First-principles data

Crystal; Space group; System; Functional; Result
In2O3; C2/m, No. 12; at p = 8 GPa; PBEsol; directional harmonic mean hole mass ⟨1/mh*⟩⁻¹ 1.171 m₀
quaternary Heusler CrFeCoGe; F-43m; +1.6% biaxial strain in the (001) plane, other dimensions held; LDA; "orbital moment m_orb of the most strongly magnetic element -0.008 Bohr magnetons; strain energy 8.965 meV per atom; ⟨σ∥⟩ (tension positive) 7.908 GPa"